Computed values

r²SCAN molecular dynamics run on hydroxylated MgO(111), with 13.1 bridging OH per nm², recoil ejection of OH from the surface, T = 0 K, supercell area 0.91 nm², one trajectory following a 6.9 eV outward normal recoil of the whole OH species, with its O atom 0.96 Å deeper than the topmost atom and 3 O–Mg bonds to the surface (remark: the fragment may still share charge with the slab where its flight was stopped) finished: atomic-sphere magnetic moment of the OH group at t = 54.31 fs = 0.00 μB